monoclinic IrMgSn3 (C2/m) by DFT (r2SCAN) -> bare intraband plasma frequency ħω_p 3.31 eV, lowest unscreened intraband plasma energy over electric-field directions 3.00 eV, lowest bulk plasmon energy 14.15 eV, opaque-surface solar absorptance α_sol 42 %, visible light transmission (VLT) through a 10 nm film 21 %, hyperbolic bandwidth 0.00 eV
LaAu11Zn (C2/m) by DFT (r2SCAN) -> bare intraband plasma frequency ħω_p 4.53 eV, lowest unscreened intraband plasma energy over electric-field directions 3.70 eV, plasmonic quality factor −ε1/ε2 at 633 nm 0.73, opaque-surface solar absorptance α_sol 32 %, visible light transmission (VLT) through a 10 nm film 32 %, hyperbolic bandwidth 0.00 eV
AgMgTe2 (Amm2) by r2SCAN+rVV10 -> bare intraband plasma frequency ħω_p 3.52 eV, lowest unscreened intraband plasma energy over electric-field directions 1.76 eV, lowest bulk plasmon energy 2.34 eV, extent of the optically clear region above the plasmon energy 0.00 eV, opaque-surface solar absorptance α_sol 61 %, visible light transmission (VLT) through a 10 nm film 79 %
tetragonal GePd3Sb4Sr2 (P-4m2) by DFT (r2SCAN) -> bare intraband plasma frequency ħω_p 3.66 eV, lowest unscreened intraband plasma energy over electric-field directions 1.69 eV, lowest bulk plasmon energy 13.38 eV, opaque-surface solar absorptance α_sol 45 %, visible light transmission (VLT) through a 10 nm film 34 %, hyperbolic bandwidth 0.00 eV
rhombohedral Cu8Y3Zn (R3m) by DFT (r2SCAN) -> bare intraband plasma frequency ħω_p 3.33 eV, lowest unscreened intraband plasma energy over electric-field directions 3.23 eV, lowest bulk plasmon energy 12.56 eV, plasmonic quality factor −ε1/ε2 at 633 nm 0.29, opaque-surface solar absorptance α_sol 36 %, visible light transmission (VLT) through a 10 nm film 29 %
orthorhombic B4DyOs (Pbam) by DFT (r2SCAN) -> bare intraband plasma frequency ħω_p 3.00 eV, lowest unscreened intraband plasma energy over electric-field directions 2.68 eV, lowest bulk plasmon energy 21.59 eV, opaque-surface solar absorptance α_sol 55 %, visible light transmission (VLT) through a 10 nm film 34 %, hyperbolic bandwidth 0.00 eV
monoclinic Ir2Sc2Zn (C2/c) by DFT (r2SCAN) -> bare intraband plasma frequency ħω_p 2.43 eV, lowest unscreened intraband plasma energy over electric-field directions 2.23 eV, lowest bulk plasmon energy 12.24 eV, opaque-surface solar absorptance α_sol 47 %, visible light transmission (VLT) through a 10 nm film 23 %, hyperbolic bandwidth 0.00 eV
orthorhombic Ga4Pt4Sr3 (Immm) by DFT (r2SCAN) -> bare intraband plasma frequency ħω_p 4.48 eV, lowest unscreened intraband plasma energy over electric-field directions 4.02 eV, lowest bulk plasmon energy 11.88 eV, plasmonic quality factor −ε1/ε2 at 633 nm 0.49, opaque-surface solar absorptance α_sol 37 %, visible light transmission (VLT) through a 10 nm film 36 %
rhombohedral AsSY2 (R-3m) by DFT (r2SCAN) -> bare intraband plasma frequency ħω_p 5.00 eV, lowest unscreened intraband plasma energy over electric-field directions 4.87 eV, lowest bulk plasmon energy 1.75 eV, extent of the optically clear region above the plasmon energy 0.26 eV, opaque-surface solar absorptance α_sol 49 %, visible light transmission (VLT) through a 10 nm film 76 %
Y3IrAgAuIn3 (P-6) by DFT (r2SCAN) -> bare intraband plasma frequency ħω_p 3.62 eV, lowest unscreened intraband plasma energy over electric-field directions 2.64 eV, lowest bulk plasmon energy 12.69 eV, plasmonic quality factor −ε1/ε2 at 633 nm 0.12, opaque-surface solar absorptance α_sol 43 %, visible light transmission (VLT) through a 10 nm film 26 %
SrNb5O8 (P4/m) by DFT (r2SCAN) -> bare intraband plasma frequency ħω_p 2.37 eV, lowest unscreened intraband plasma energy over electric-field directions 2.16 eV, lowest bulk plasmon energy 3.05 eV, interband absorption edge 0.55 eV, extent of the optically clear region above the plasmon energy 0.00 eV, opaque-surface solar absorptance α_sol 65 %
Sc2AuGa (Fm-3m) by DFT (r2SCAN) -> bare intraband plasma frequency ħω_p 4.39 eV, lowest bulk plasmon energy 13.22 eV, opaque-surface solar absorptance α_sol 49 %, visible light transmission (VLT) through a 10 nm film 33 %, mean imaginary dielectric constant ε₂ due to interband transitions at wavelengths of 800 to 2500 nm 17
hexagonal CoNi7 (P-6m2) by DFT (r2SCAN) -> bare intraband plasma frequency ħω_p 6.39 eV, plasmonic quality factor −ε1/ε2 at 633 nm 0.70, opaque-surface solar absorptance α_sol 27 %, visible light transmission (VLT) through a 10 nm film 18 %, hyperbolic bandwidth 0.00 eV, mean imaginary dielectric constant ε₂ due to interband transitions at wavelengths of 800 to 2500 nm 36
orthorhombic AlPtZn (Cmcm) by DFT (r2SCAN) -> bare intraband plasma frequency ħω_p 7.23 eV, lowest unscreened intraband plasma energy over electric-field directions 6.50 eV, lowest bulk plasmon energy 18.77 eV, plasmonic quality factor −ε1/ε2 at 633 nm 0.55, opaque-surface solar absorptance α_sol 32 %, visible light transmission (VLT) through a 10 nm film 41 %
orthorhombic GaMg (Cmcm) by DFT (r2SCAN) -> bare intraband plasma frequency ħω_p 6.67 eV, lowest unscreened intraband plasma energy over electric-field directions 4.90 eV, lowest bulk plasmon energy 13.12 eV, opaque-surface solar absorptance α_sol 37 %, visible light transmission (VLT) through a 10 nm film 11 %, hyperbolic bandwidth 0.20 eV
monoclinic IrLa4S2Te (P2/m) by r2SCAN+rVV10 -> bare intraband plasma frequency ħω_p 2.43 eV, lowest unscreened intraband plasma energy over electric-field directions 1.89 eV, lowest bulk plasmon energy 11.39 eV, opaque-surface solar absorptance α_sol 64 %, visible light transmission (VLT) through a 10 nm film 57 %, hyperbolic bandwidth 0.00 eV
tetragonal MnRu2Ta (P4/mmm) by DFT (r2SCAN) -> bare intraband plasma frequency ħω_p 4.19 eV, lowest unscreened intraband plasma energy over electric-field directions 4.13 eV, lowest bulk plasmon energy 16.28 eV, opaque-surface solar absorptance α_sol 44 %, visible light transmission (VLT) through a 10 nm film 13 %, hyperbolic bandwidth 0.00 eV
Y3Cu3Al8 (Immm) by DFT (r2SCAN) -> bare intraband plasma frequency ħω_p 3.43 eV, lowest unscreened intraband plasma energy over electric-field directions 2.68 eV, lowest bulk plasmon energy 14.33 eV, opaque-surface solar absorptance α_sol 42 %, visible light transmission (VLT) through a 10 nm film 18 %, hyperbolic bandwidth 0.00 eV
LaCoGeSi2 (I4mm) by DFT (r2SCAN) -> bare intraband plasma frequency ħω_p 3.47 eV, lowest unscreened intraband plasma energy over electric-field directions 3.17 eV, lowest bulk plasmon energy 15.94 eV, opaque-surface solar absorptance α_sol 44 %, visible light transmission (VLT) through a 10 nm film 19 %, hyperbolic bandwidth 0.00 eV
orthorhombic Au3LaPd2 (Imm2) by DFT (r2SCAN) -> bare intraband plasma frequency ħω_p 2.77 eV, lowest unscreened intraband plasma energy over electric-field directions 2.38 eV, lowest bulk plasmon energy 9.61 eV, opaque-surface solar absorptance α_sol 44 %, visible light transmission (VLT) through a 10 nm film 20 %, hyperbolic bandwidth 0.00 eV
orthorhombic AlHf3O (Cmcm) by DFT (r2SCAN) -> bare intraband plasma frequency ħω_p 3.72 eV, lowest unscreened intraband plasma energy over electric-field directions 2.34 eV, lowest bulk plasmon energy 17.35 eV, opaque-surface solar absorptance α_sol 46 %, visible light transmission (VLT) through a 10 nm film 28 %, hyperbolic bandwidth 0.00 eV
tetragonal AlNSc2Ti (P4/mmm) by DFT (r2SCAN) -> bare intraband plasma frequency ħω_p 3.08 eV, lowest unscreened intraband plasma energy over electric-field directions 2.97 eV, lowest bulk plasmon energy 14.51 eV, opaque-surface solar absorptance α_sol 52 %, visible light transmission (VLT) through a 10 nm film 20 %, hyperbolic bandwidth 0.00 eV
trigonal Ga2HfZn2Zr (P-3m1) by DFT (r2SCAN) -> bare intraband plasma frequency ħω_p 4.10 eV, lowest unscreened intraband plasma energy over electric-field directions 3.16 eV, lowest bulk plasmon energy 16.15 eV, opaque-surface solar absorptance α_sol 48 %, visible light transmission (VLT) through a 10 nm film 26 %, hyperbolic bandwidth 0.00 eV
monoclinic Ca3Ge2Zn2 (C2/m) by DFT (r2SCAN) -> bare intraband plasma frequency ħω_p 3.46 eV, lowest unscreened intraband plasma energy over electric-field directions 1.96 eV, lowest bulk plasmon energy 12.71 eV, opaque-surface solar absorptance α_sol 51 %, visible light transmission (VLT) through a 10 nm film 25 %, hyperbolic bandwidth 0.07 eV
monoclinic C4GaV8 (C2/m) by DFT (r2SCAN) -> bare intraband plasma frequency ħω_p 2.37 eV, lowest unscreened intraband plasma energy over electric-field directions 1.90 eV, opaque-surface solar absorptance α_sol 42 %, visible light transmission (VLT) through a 10 nm film 21 %, mean imaginary dielectric constant ε₂ due to interband transitions at wavelengths of 800 to 2500 nm 43
Sc4Cu2AuAl (R-3m) by DFT (r2SCAN) -> bare intraband plasma frequency ħω_p 3.69 eV, lowest unscreened intraband plasma energy over electric-field directions 3.24 eV, lowest bulk plasmon energy 13.24 eV, plasmonic quality factor −ε1/ε2 at 633 nm 0.02, opaque-surface solar absorptance α_sol 46 %, visible light transmission (VLT) through a 10 nm film 35 %
tetragonal HPtRhV2 (P4/mmm) by DFT (r2SCAN) -> bare intraband plasma frequency ħω_p 5.15 eV, lowest unscreened intraband plasma energy over electric-field directions 4.81 eV, lowest bulk plasmon energy 11.77 eV, opaque-surface solar absorptance α_sol 37 %, visible light transmission (VLT) through a 10 nm film 11 %, hyperbolic bandwidth 0.00 eV
tetragonal GeNi2Sc5 (I4/mcm) by DFT (r2SCAN) -> bare intraband plasma frequency ħω_p 2.15 eV, lowest unscreened intraband plasma energy over electric-field directions 2.00 eV, lowest bulk plasmon energy 14.08 eV, plasmonic quality factor −ε1/ε2 at 633 nm 0.14, opaque-surface solar absorptance α_sol 44 %, visible light transmission (VLT) through a 10 nm film 31 %
tetragonal GaPdV2 (P4/mmm) by DFT (r2SCAN) -> bare intraband plasma frequency ħω_p 4.29 eV, lowest unscreened intraband plasma energy over electric-field directions 3.96 eV, lowest bulk plasmon energy 15.23 eV, opaque-surface solar absorptance α_sol 44 %, visible light transmission (VLT) through a 10 nm film 19 %, hyperbolic bandwidth 0.00 eV
orthorhombic CuNb5Rh6 (Immm) by DFT (r2SCAN) -> bare intraband plasma frequency ħω_p 3.27 eV, lowest unscreened intraband plasma energy over electric-field directions 2.65 eV, lowest bulk plasmon energy 12.14 eV, plasmonic quality factor −ε1/ε2 at 633 nm 0.03, opaque-surface solar absorptance α_sol 35 %, visible light transmission (VLT) through a 10 nm film 14 %
orthorhombic In5Te (Cmmm) by DFT (r2SCAN) -> bare intraband plasma frequency ħω_p 5.82 eV, lowest unscreened intraband plasma energy over electric-field directions 5.56 eV, lowest bulk plasmon energy 11.67 eV, plasmonic quality factor −ε1/ε2 at 633 nm 0.97, opaque-surface solar absorptance α_sol 23 %, visible light transmission (VLT) through a 10 nm film 18 %
tetragonal Al2FeNi (P4/mmm) by DFT (r2SCAN) -> bare intraband plasma frequency ħω_p 2.36 eV, plasmonic quality factor −ε1/ε2 at 633 nm 0.23, opaque-surface solar absorptance α_sol 43 %, visible light transmission (VLT) through a 10 nm film 31 %, mean imaginary dielectric constant ε₂ due to interband transitions at wavelengths of 800 to 2500 nm 51